First-principles data

At the r2SCAN level, Zr4TiN5 (I4/m) shows a G of 158 GPa, a Young's modulus of 395 GPa, a Poisson's ratio of 0.25, a mass per unit volume of 6.91 g cm⁻³, a bulk modulus B of 263 GPa and a universal anisotropy index (5G_V/GR + KV/KR − 6) of 0.29. According to r2SCAN, Tb2Ni2In (Cmmm) has a G of 38.1 GPa, a Young's modulus of 99.3 GPa, a Poisson's ratio of 0.30, a mass per unit volume of 9.00 g cm⁻³, a bulk modulus B of 84.1 GPa and a universal anisotropy index (5G_V/GR + KV/KR − 6) of 0.87. According to r2SCAN, La3Pd2PtSn3 (P-62m) has a G of 44.1 GPa, a Young's modulus of 114 GPa, a Poisson's ratio of 0.29, a mass per unit volume of 9.08 g cm⁻³, a bulk modulus B of 91.8 GPa and a universal anisotropy index (5G_V/GR + KV/KR − 6) of 0.09. According to r2SCAN, Ba(OH)Br (barium hydroxybromide) (Pnma) has a G of 11.1 GPa, a Young's modulus of 29.1 GPa, a Poisson's ratio of 0.31, a mass per unit volume of 4.43 g cm⁻³, a bulk modulus B of 23.6 GPa and a universal anisotropy index (5G_V/GR + KV/KR − 6) of 0.64. According to r2SCAN, RuCu2Al3 (P4/mmm) has a G of 91.9 GPa, a Young's modulus of 231 GPa, a Poisson's ratio of 0.26, a mass per unit volume of 6.54 g cm⁻³, a bulk modulus B of 159 GPa and a universal anisotropy index (5G_V/GR + KV/KR − 6) of 0.37. According to r2SCAN, ScIn7 (Fm-3m) has a G of 7.1 GPa, a Young's modulus of 20.3 GPa, a Poisson's ratio of 0.43, a mass per unit volume of 7.15 g cm⁻³, a bulk modulus B of 52.0 GPa and a universal anisotropy index (5G_V/GR + KV/KR − 6) of 0.54. At the r2SCAN level, La2NbO5 (I4/m) shows a G of 55.1 GPa, a Young's modulus of 145 GPa, a Poisson's ratio of 0.31, a mass per unit volume of 5.99 g cm⁻³, a bulk modulus B of 128 GPa and a universal anisotropy index (5G_V/GR + KV/KR − 6) of 0.57. According to r²SCAN+rVV10, C8H7BF3K (Pca21) has a G of 5.5 GPa, a Young's modulus of 14.0 GPa, a Poisson's ratio of 0.28, a mass per unit volume of 1.54 g cm⁻³, a bulk modulus B of 10.4 GPa and a universal anisotropy index (5G_V/GR + KV/KR − 6) of 1.2. At the r2SCAN level, CsCl-type YZn shows a G of 37.6 GPa, a Young's modulus of 94.8 GPa, a Poisson's ratio of 0.26, a mass per unit volume of 5.65 g cm⁻³, a bulk modulus B of 65.6 GPa and a universal anisotropy index (5G_V/GR + KV/KR − 6) of 0.53. Experiment gives YZn (Pm-3m) a bulk modulus of 62 GPa. At the r²SCAN+rVV10 level, Ba5AuAs (P21/m) shows a G of 5.5 GPa, a Young's modulus of 14.0 GPa, a Poisson's ratio of 0.28, a mass per unit volume of 4.63 g cm⁻³, a bulk modulus B of 9.5 GPa and a universal anisotropy index (5G_V/GR + KV/KR − 6) of 2.5. According to r2SCAN, Rh3PdB2 (Pm) has a G of 52.6 GPa, a Young's modulus of 147 GPa, a Poisson's ratio of 0.40, a mass per unit volume of 9.99 g cm⁻³, a bulk modulus B of 232 GPa and a universal anisotropy index (5G_V/GR + KV/KR − 6) of 2.0. According to r2SCAN, EuHo2S4 (Pnma) has a G of 36.0 GPa, a Young's modulus of 90.8 GPa, a Poisson's ratio of 0.26, a mass per unit volume of 6.09 g cm⁻³, a bulk modulus B of 62.1 GPa and a universal anisotropy index (5G_V/GR + KV/KR − 6) of 0.29.